In₂Ag₃Cu₃ [R-3m, #166], superlattice, 2/2 stacking by r2SCAN => mass density 9.494 g/cm3, average nearest-neighbor distance ⟨d_NN⟩ 2.714 angstrom, lattice parameter a 5.740 angstrom, lattice parameter c 27.36 angstrom, mean separation ⟨d⟩ between silver and its 12 closest neighbors 2.900 angstrom, mean separation ⟨d⟩ between copper and its 12 closest neighbors 2.793 angstrom